Compound; System; Theory; Remark; Result
amorphous Ta2O5 with 4.7 OH/nm²; "reaction Ru(PhEt)(Et-chd) → RuC8H12* + C8H10* (and then C8H10 leaves to the gas; Ru(PhEt)(Et-chd) = (1-ethyl-1,4-cyclohexadiene)(ethylbenzene)ruthenium), surface cell area 1.27 nm², p = 10 Pa"; transition-state theory on HSE06-D3(BJ)//r2SCAN+rVV10; "r2SCAN+rVV10 missed its lab check on sticking probabilities; a lower path may exist; an upper limit; crowded by its periodic images; one patch of a glass that a learned potential made; the saddle may be that of another motion; the slab has a lower form"; "log10 of the net rate per site in s⁻¹ at 150 °C, ignoring competing reactions -9.1; log10 of the net rate per site in s⁻¹ at 250 °C, ignoring competing reactions -4.9; log10 of the net rate per site in s⁻¹ at 350 °C, ignoring competing reactions -3.5; log10 of the net rate per site in s⁻¹ at 450 °C, ignoring competing reactions -3.2"
amorphous HfO2 with 6.7 OH/nm²; "reaction O-H* + HfI4 → O-HfI3* + HI at a full inhibitor layer of (dimethylamino)trimethylsilane (bound by SiMe3(NMe2) + H* → SiC3H9* + C2H7N; 2.5 per nm²), surface cell area 1.19 nm², p = 10 Pa"; transition-state theory on HSE06-D3(BJ)//r2SCAN+rVV10; "not checked against measurements; one patch of a glass that a learned potential made; with estimated vibrations"; "log10 of the net rate per site in s⁻¹ at 250 °C, ignoring competing reactions -0.7; log10 of the net rate per site in s⁻¹ at 350 °C, ignoring competing reactions -0.1"
bare Ru(0001); "reaction Hf(NMe2)4 → Hf(NMe2)3* + NMe2* (Hf(NMe2)4 = tetrakis(dimethylamido)hafnium) at a full inhibitor layer of pentanenitrile (bound by BuCN → C5H8N* + ½ H2; 2.5 per nm²), 1.57 nm² cell, gas at 10 Pa"; transition-state theory on rev-vdW-DF2//r2SCAN+rVV10; "not checked against measurements; an unconfirmed saddle; the inhibitors move aside, over an unknown barrier; the product can fall back, so it assumes a further step that takes 1 s; with estimated vibrations"; "log10 of the net rate per site in s⁻¹ at 150 °C, ignoring competing reactions -25.5; log10 of the net rate per site in s⁻¹ at 250 °C, ignoring competing reactions -24.5; log10 of the net rate per site in s⁻¹ at 350 °C, ignoring competing reactions -23.7"
pristine W(110); "reaction [C5H4N]* + Mo(cht)(CO)3 → [C5H4N]Mo(cht)(CO)2* + CO (Mo(cht)(CO)3 = tricarbonyl(cycloheptatriene)molybdenum) at a full inhibitor layer of pyridine (bound by pyridine → C5H4N* + ½ H2; 4.7 per nm²), surface cell area 1.48 nm², p = 10 Pa"; transition-state theory on r2SCAN+rVV10; "not checked against measurements; a higher saddle may lie on the way; a spectator ligand has slipped on or left its metal; an unconfirmed saddle; with estimated vibrations"; "log10 of the net rate per site in s⁻¹ at 150 °C, ignoring competing reactions -26.7; log10 of the net rate per site in s⁻¹ at 250 °C, ignoring competing reactions -22.5; log10 of the net rate per site in s⁻¹ at 350 °C, ignoring competing reactions -19.6"
pristine Cu(111); "reaction Rh(acac)3 → C15H20O6Rh* + H* (by C-H scission; Rh(acac)3 = tris(acetylacetonato)rhodium), surface cell area 1.48 nm², p = 10 Pa"; transition-state theory on optB88-vdW//r2SCAN+rVV10; "r2SCAN+rVV10 missed its lab check on sticking probabilities; a lower, reacted state exists; assumes that the H is carried off"; "log10 of the net rate per site in s⁻¹ at 150 °C, ignoring competing reactions -4.1; log10 of the net rate per site in s⁻¹ at 250 °C, ignoring competing reactions -3.9; log10 of the net rate per site in s⁻¹ at 350 °C, ignoring competing reactions -3.8; log10 of the net rate per site in s⁻¹ at 450 °C, ignoring competing reactions -3.7"
amorphous SiO2 with 4.1 OH/nm²; "reaction O-H* + CoCp(CO)2 → O-Co(CO)2* + CpH (CoCp(CO)2 = dicarbonyl(cyclopentadienyl)cobalt) at a full inhibitor layer of bis(dimethylamino)dimethylsilane (bound by SiMe2(NMe2)2 + H* → SiC4H12N* + C2H7N; 2.1 per nm²), surface cell area 1.45 nm², p = 10 Pa"; transition-state theory on rev-vdW-DF2//r2SCAN+rVV10; "not checked against measurements; one patch of a glass that a learned potential made; the slab has a lower form; with estimated vibrations"; "log10 of the net rate per site in s⁻¹ at 150 °C, ignoring competing reactions -20.6; log10 of the net rate per site in s⁻¹ at 250 °C, ignoring competing reactions -16.8; log10 of the net rate per site in s⁻¹ at 350 °C, ignoring competing reactions -14.1"
clean TiN (100) facet; "reaction [C2H5S]* + Ru(tmm)(CO)3 → [C2H5S]Ru(tmm)(CO)2* + CO (Ru(tmm)(CO)3 = tricarbonyl(trimethylenemethane)ruthenium) at a full inhibitor layer of diethyl sulfide (bound by Et2S → C2H5S* + C2H5*; 2.2 per nm²), surface cell area 1.78 nm², p = 10 Pa"; transition-state theory on r2SCAN+rVV10; "not checked against measurements; a higher saddle may lie on the way; an unconfirmed saddle; other bonds change too; the separated products may be too high; with estimated vibrations"; "log10 of the net rate per site in s⁻¹ at 150 °C, ignoring competing reactions -12.7; log10 of the net rate per site in s⁻¹ at 250 °C, ignoring competing reactions -10.7; log10 of the net rate per site in s⁻¹ at 350 °C, ignoring competing reactions -9.4"
amorphous MoO3 with a surface OH density of 4.1 per nm², a proxy for native molybdenum oxide, with the product of O-H* + MoO2Br2 → O-MoO2Br* + HBr in place; reaction MoO2Br* + H2 → MoHO2* + HBr, surface cell area 1.46 nm², p = 10 Pa; transition-state theory on optB88-vdW//r2SCAN+rVV10; "not checked against measurements; one patch of a glass that a learned potential made; the precursor's own reaction is doubtful"; "log10 of the net rate per site in s⁻¹ at 150 °C, ignoring competing reactions -12.8; log10 of the net rate per site in s⁻¹ at 250 °C, ignoring competing reactions -9.9; log10 of the net rate per site in s⁻¹ at 350 °C, ignoring competing reactions -7.9; log10 of the net rate per site in s⁻¹ at 450 °C, ignoring competing reactions -6.5"
W native oxide, modeled as a-WO3 with 4.1 OH/nm²; "reaction Ru(tmm)(CO)3 → Ru(tmm)(CO)2* + CO (Ru(tmm)(CO)3 = tricarbonyl(trimethylenemethane)ruthenium) at a full inhibitor layer of 3-hexyne (bound by hexyne + H* → C6H11*; 2.7 per nm²), surface cell area 1.46 nm², p = 10 Pa"; transition-state theory on optB88-vdW//r2SCAN+rVV10; "not checked against measurements; from a constrained structure, not a true saddle; one patch of a glass that a learned potential made; with estimated vibrations"; "log10 of the net rate per site in s⁻¹ at 150 °C, ignoring competing reactions -17.1; log10 of the net rate per site in s⁻¹ at 250 °C, ignoring competing reactions -14.0; log10 of the net rate per site in s⁻¹ at 350 °C, ignoring competing reactions -11.8"
pristine Mo(110); "reaction C5H13O2Si* → C3H7* + C2H6O2Si* at a full inhibitor layer of trimethoxy(propyl)silane (bound by Si(nPr)(OMe)3 → SiC5H13O2* + CH2O* + ½ H2; 2.0 per nm²), cell footprint 1.54 nm²"; transition-state theory on r2SCAN+rVV10; "this method missed its lab check on layers' densities and losses; a higher saddle may lie on the way; other bonds change too; the product can fall back, so it assumes a further step that takes 1 s; the products may lie far above their lowest places; with estimated vibrations"; "log10 of the net rate per site in s⁻¹ at 150 °C, ignoring competing reactions -2.6; log10 of the net rate per site in s⁻¹ at 250 °C, ignoring competing reactions -2.1"